Calculated properties

Compound	Space group	System	Method	Remark	Result
magnesium oxide (MgO)	-	palladium substituting for magnesium, charge +1, spin 1/2, about D4h symmetry, nucleus: Mg with 6 O at 2.05 to 2.11 Å, 4.26 Å from the atom with the most spin, mean of 2 alike	HSE06 hybrid DFT	the isotropic part lacks core polarization	²⁵Mg isotropic hyperfine coupling constant -3.64 MHz; anisotropic ²⁵Mg hyperfine coupling constant b (A∥ = a + 2b) -0.53 MHz
surface reaction HCHO_ads → HCO_ads + H_ads on Ir(111) with 7.8 × 10¹⁴ cm⁻² of preadsorbed CO	-	lateral cell area: 1.03 nm²	harmonic transition-state theory on RPBE//rev-vdW-DF2	the layer rearranges into a higher form than its reference, and a lower one may exist; the saddle is mainly another motion than the bond's breaking; the reactant is unbound in this method, so this means little	base-10 logarithm of the forward reaction rate constant in s⁻¹ at 200 °C 10.7; base-10 logarithm of the forward reaction rate constant in s⁻¹ at 300 °C 11.1; base-10 logarithm of the forward reaction rate constant in s⁻¹ at 400 °C 11.3
monoclinic zirconia	P2_1/c, No. 14	selenium substituting for oxygen, at the O site with 4 Zr neighbors (average distance 2.21 Å), spin moment 1 μB in the +5 charge state and 0 μB in the +4 charge state	r2SCAN meta-GGA	it has rearranged away from the named sites; one charge is never the lowest (negative U); an unsure charge correction; one charge would lose its carrier to a band; the host also self-traps holes; from an extrapolated curve; such barriers missed their lab check, and real ones can be far lower	Marcus barrier height for hole trapping at the defect with charge +4 0.37 eV
β-silicon nitride	P6_3/m, No. 176	pair made of magnesium substituting for silicon and antisite silicon on the nitrogen sublattice, N site with Si coordination number 3 and average bond distance 1.73 Å, supercell moment 1 μB for charge 0, 0 μB for charge -1, metastable atomic arrangement for charge -1	HSE06 hybrid DFT	such energies were too low in their lab check	vertical emission energy for radiative capture of an electron by the defect in charge state 0 1.04 eV; vertical optical transition energy for electron ionization at q = -1 2.77 eV; vertical PL energy, valence band hole captured by the defect at q = -1 3.00 eV; vertical photoionization energy for hole emission from charge state 0 4.73 eV
MgF2 surface with (110) orientation	-	ligand transfer F* + SiHCl(CH3)2 → H* + SiFCl(CH3)2, which hands H to a top Mg atom (originally bonded to 5 F), A = 1.58 nm² per surface cell	r2SCAN+rVV10	the ligand ends on another atom	final-state H-Mg distance between the intended bonding atoms 3.52 Å
the gas-phase ion-pair formation e⁻ + Nb(tBu)Cl4 → NbCl4⁻ + tBu⁺ + e⁻	-	-	PBE0-D3(BJ)//ωB97X-D3(BJ)	not checked against measurements	reaction threshold energy from thermochemistry at 0 K 5.30 eV
the reaction Co(tmeda)Cl2* → Co(CH3N(CH2)CH2CH2N(CH3)CH3)Cl2* + H* on Si-terminated CoSi2(111) precovered with 2.7 N(CH3)2 per nm²	-	1.49 nm² cell, tmeda: tetramethylethylenediamine	rev-vdW-DF2	further bonds break past the saddle	C-H separation at the saddle point for the dissociating bond 1.58 Å; ν_imag of the transition state (magnitude, slab frozen) 1288 cm⁻¹; net Bader charge of the adsorbate at the transition state -1.09 e; ZPE correction to the forward barrier -0.19 eV
hydroxylated (0001) slab of wurtzite ZnO (bridging OH: 5.6 nm⁻²)	-	surface O atom (bonded to 2 H and Zn; donating an H bond to O; 0.6 Å above the adsorbate-free surface's top heavy atom) beside reacted TaCl5 (split into Cl4Ta (on O and Zn) and Cl (on Zn)), adsorbate coverage of 0.92 per nm²	r2SCAN+rVV10	the slab has an unscreened polarization field; other products may be lower	length of the shortest oxygen–hydrogen bond 0.97 Å; distance from O to its farthest bonded H neighbor 0.99 Å; bonded O–Zn distance 2.08 Å; H···A contact length of the donated hydrogen bond (A = O) 1.80 Å
hydroxylated α-cristobalite SiO2(101) (single silanols, 4.9 OH/nm²)	-	reaction O-Sn(iPr)(NMe2)2* + H2O → O-Sn(iPr)(NMe2)(OH)* + HNMe2 (co-reactant's ligand exchange; following O-H* + Sn(iPr)(NMe2)3 → O-Sn(iPr)(NMe2)2* + HNMe2; the grafted Sn is bonded to one O of the surface), lateral cell size 1.63 nm²	rev-vdW-DF2//r2SCAN+rVV10	not checked against measurements	reactant adsorption energy (negative if bound) -0.65 eV; final-state energy with the by-product desorbed, referenced to the isolated reactants -0.06 eV; energy of the separated products relative to the separated reactants for the best site identified -0.28 eV; ΔE (separated reactants → adsorbed products, before desorption) -0.71 eV; ΔE_des (gaseous product) 0.65 eV
hydroxylated m-HfO2(001) surface at a bridging OH coverage of 7.6 nm⁻²	-	band of the Hf-O stretch of O bonded to two Hf (mixed with the antisymmetric Hf-O stretch of O bonded to three Hf; skeletal bend at Hf bonded to Cl and four O; one mode per cell) at the reacting site after the step O-H* + (O)2HfCl2* → (O)3HfCl* + HCl (earlier: HfCl4 binds at O-H and loses Cl as HCl, then the grafted group loses Cl as HCl to another O-H; one surface proton had also moved), A_cell = 1.1 nm²	rev-vdW-DF2	the product may have lower forms	mean length of the bonds involved in the stretch 2.003 Å
Ga-Zn-O in the amorphous phase (Ga:Zn at. ratio 5:1)	-	O atom (bonded to 3 Ga and 1 Zn; 2.77 Å from the defect) at an O vacancy (charge 0; the missing O was bonded to 3 Ga; nearest metals Ga at 1.4 Å, Ga at 1.6 Å, Ga at 2.0 Å, Ga at 2.8 Å and Zn at 3.1 Å)	HSE06 on r2SCAN geometries	such values missed their lab check; a learned potential made the glass; the sign means little, as η is near 1	¹⁷O quadrupolar coupling constant C_Q -3.38 MHz
O elimination from adsorbed MoO2(acac)2, giving MoO(acac)2* and O*, on Mo(321) at an H precoverage of 7.8 nm⁻²	-	1.67 nm² cell, acac: acetylacetonate	harmonic transition-state theory on optB88-vdW//rev-vdW-DF2	the same calculation in rev-vdW-DF2 missed its lab check on clean surfaces' barriers; the barrier may be far too high, as the path may not begin at the reactant's lowest pose; no saddle was found on the path; may be too fast, as any rise to the separated fragments isn't counted	base-10 logarithm of the forward reaction rate constant in s⁻¹ at 200 °C 2.4; base-10 logarithm of the forward reaction rate constant in s⁻¹ at 300 °C 4.4; base-10 logarithm of the forward reaction rate constant in s⁻¹ at 400 °C 5.7; log10 of the reactive sticking probability at 300 °C, assuming no blocking by the layer 0.0
gaseous LaCl3(CO)	-	name: carbonyltrichlorolanthanum	G0W0@ωB97X-D3(BJ)//ωB97X-D3(BJ)	not checked against measurements	electron binding energy of occupied level 1, numbered downward from the highest with degenerate levels taken together 11.2 eV; electron binding energy of occupied level 2, numbered downward from the highest with degenerate levels taken together 11.6 eV; electron binding energy of occupied level 3, numbered downward from the highest with degenerate levels taken together 12.1 eV; electron binding energy of occupied level 4, numbered downward from the highest with degenerate levels taken together 16.1 eV; electron binding energy of occupied level 5, numbered downward from the highest with degenerate levels taken together 18.4 eV; electron binding energy of occupied level 6, numbered downward from the highest with degenerate levels taken together 21.1 eV
Si(GeH3)(OH)2-GeH3 cluster model of SiGe at the first transition state of silicon–germanium bond scission by OH⁻ in water	-	6 further explicit waters, etchant at 1 mol/L, associative path; at this point: Si-O forms and H transfer	ωB97M-V/SMD//B3LYP-D4	-	Wiberg bond index of the Si–Ge bond to the leaving group 0.91; central Si atomic charge (IAO) 1.15 e; net atomic charge of the leaving Ge from IAO population analysis 0.16 e; Wiberg bond order of the Si–O bond being formed 0.10
indium phosphide (InP)	-	argon hopping between interstitial positions, path: the lowest for long-range travel, charge 0	HSE06 hybrid DFT	-	diffusion barrier 1.02 eV
CH3O on the DMBD-covered Ru(0001) surface (1.3 DMBD nm⁻²)	-	1.59 nm² cell, dmbd: 2,3-dimethylbutadiene	RPBE//rev-vdW-DF2	the same calculation in rev-vdW-DF2 missed its lab check on clean surfaces; the clean surface's cell may differ in width	adsorption energy penalty vs. the clean surface (positive = weaker binding) 0.10 eV
reaction W((CH3)3CN)* → W(CH3C(CH2)(CH3)N)* + H* on W(110)	-	-	harmonic transition-state theory on RPBE//rev-vdW-DF2	a bond is so stretched that an adsorbate may be little more than its pieces; a ligand is bound by another atom than usual; the barrier may be too low, as DFT didn't follow the whole path	base-10 logarithm of the forward reaction rate constant in s⁻¹ at 200 °C 6.1; base-10 logarithm of the forward reaction rate constant in s⁻¹ at 300 °C 7.2; base-10 logarithm of the forward reaction rate constant in s⁻¹ at 400 °C 8.0
bare (11-20) face of 4H-SiC	-	C atom (in C2H5; bonded to 2 H and C, and to Si of the surface) of reacted ZnEt2 (split into C2H5Zn (on C and Si) and C2H5 (on Si)), adsorbate coverage of 0.93 per nm²	PBEsol ΔSCF on r2SCAN+rVV10 geometries	its lab check passed, but had no case like this; other products may be lower	C 1s BE (vs. E_vac of the adsorbate-free surface, one-point calibration to experiment) 289.09 eV; binding energy offset of the carbon 1s photoemission peak from the substrate's own peak 0.99 eV
product complex of the gas-phase oxygen transfer IrCp + N2O → IrOCp + N2	-	multiplicity = 3	ωB97M-V//ωB97X-D3(BJ)	not checked against measurements; strong spin-orbit coupling is left out	relative enthalpy at 298 K (vs. separated reactants) -353.7 kJ/mol
TiN	Fm-3m	open step along [11-2] on the N-ended (111) surface, unreconstructed, one layer high, from the vicinal (243) surface with terraces 8.9 Å wide, lowest-energy edge termination in PBEsol at midway chemical potentials, whose least coordinated atom is N with 3 neighbours, with 1 fewer N atom per period than the crystal and its terraces would have, for the N atom with 4 neighbours within 2.53 Å	DFT (PBEsol)	-	outward relaxation perpendicular to the vicinal surface relative to the bulk-terminated position -0.12 Å; average bond length change relative to bulk -3.9 %
wurtzite GaN	P63mc	B on Ga's site next to Cd on Ga's site, charge -1, C1 symmetry, atom: the defect's B, with 4 N as neighbours	r2SCAN meta-GGA	-	largest principal self-force constant with all other atoms frozen 20.6 eV/Å²; on-site force constant along the intermediate principal axis (all other atoms fixed) 14.7 eV/Å²; self-force constant along the softest principal axis with the rest of the lattice frozen 13.4 eV/Å²
N absorbed interstitially just under the Si-terminated NbSi2(10-12) surface	-	most favorable subsurface site in the top 2.15 Å for the most weakly adsorbed atom at a coverage of 9.8 N atoms per nm² (10 per supercell), the rest left on the surface	rev-vdW-DF2	the layer reconstructs the surface, and other reconstructions may be lower	height of N relative to the top atomic plane of the clean surface -1.03 Å; N–Si nearest-neighbour distance 1.76 Å; N–Nb nearest-neighbour distance 2.09 Å; distance d_N–N to the nearest neighbouring N of the overlayer 2.51 Å; partial charge on N from Bader analysis -1.96 e
aluminum nitride (AlN)	-	pair made of scandium substituting for aluminum and a nitrogen vacancy defect, charge 0, spin 1/2, about Cs symmetry, nucleus: Sc with 4 N at 2.08 to 2.88 Å, part of the defect and with the most spin	PBEsol on HSE06 geometries	-	spin density integrated over the atom's Voronoi cell 0.341 electrons
Ga-Zn-O in the amorphous phase (Ga:Zn at. ratio 1:2)	-	O atom (bonded to 1 Ga and 2 Zn; to 1 Ga and 3 Zn without the defect; 2.80 Å from the defect) at interstitial H (charge +1; as a hydroxyl; nearest metals Zn at 2.4 Å, Zn at 2.5 Å, Ga at 2.6 Å, Zn at 2.7 Å and Ga at 3.4 Å)	r2SCAN meta-GGA	such values missed their lab check; a learned potential made the glass; includes a lasting rearrangement of the glass	¹⁷O quadrupolar coupling constant C_Q -3.52 MHz; η (EFG) 0.86